DFT results

Crystal & Space group & Functional & Maximum local magnetic moment [μB] & μ$_{0M}$ [T] & Absolute spin polarisation at the Fermi level [%] & Energy of the lowest non-ferromagnetic order relative to the ferromagnetic state [meV per magnetic atom] \\
\hline
MnOF & Pna21 & r2SCAN+U & 3.42 & 1.47 & 100 & 14 \\
Hf6Co8Ir8Si7 & Fm-3m & DFT-r2SCAN & 1.24 & 0.00 & 0.0 & -48 \\